First-principles data

r²SCAN gives Zr at the coincidence interface between Ru(0001) and β-Si₃N₄(0001) (most stable site, one solute atom per 1.58 nm², matched at 25:3 surface cells, rotated by 30°, Si3N4 strained by 2.6% and 2.6%) (remark: an idealized interface, with no sites tried inside the Si3N4) a distance from the Zr solute to the nearest N atom of 2.24 Å, a distance from the Zr solute to the nearest Ru atom of 2.62 Å, a distance from the Zr solute to the nearest Si atom of 2.76 Å, a Bader charge on the Zr solute atom of 1.95 e and a site volume of the Zr solute from Voronoi tessellation of 14.3 Å3.